Crystal & Space group & System & Method & Remark & Result \\
\hline
TaCu5 & P4/mmm & (110) surface, 5.7 Å film & PBEsol & - & E_surf 2.0 J/m2 \\
Rb2PdHg2Cl8 & C2/m & neutral Hg vacancy, 26-atom cell, from the pure elements & optB88-vdW & - & formation energy E_f 2.3 eV \\
RbNaSe & P4/nmm & neutral Se interstitial, 24-atom cell & HSE06 & - & calculated widest band gap in the vicinity of the Fermi level 2.869 eV; calculated occupied-unoccupied gap 2.869 eV \\
Ta₄N₅ & No. 87 & Sb_Ta defect, 1 in 16 & HSEsol & - & electronic density of states near the Fermi level (within about 0.4 eV) 0.141 states/eV per atom \\
CaNi₄Sn₆ & No. 121 & (001) face, 14.0 Å film & HSE06 & - & electronic density of states near the Fermi level (within about 0.2 eV) 0.318 states/eV per atom \\
NbCl₃Br & No. 12 & neutral Cuᵢ defect, 30-atom cell & r2SCAN+D3(BJ)-ATM & - & net spin magnetic moment per cell 1 μB; maximum site-projected spin moment 0.332 μB \\
Nb₂Co₂In & No. 127 & (101) face, 7.0 Å film & r2SCAN & - & nearest-neighbor distance averaged over all atoms 2.444 Å; separation of the film's two opposite outermost atomic planes 6.001 Å; minimum nearest-neighbour distance 2.311 Å \\
WTi₇Si₅Ge₃ & No. 6 & neutral V_Ge defect (next to 2 Ge, 2 Si, 7 Ti and 1 W), 32-atom cell, from the pure elements & OFR2 & doubtful: it includes the strain energy of another functional's geometry & formation energy E_f 1.7 eV \\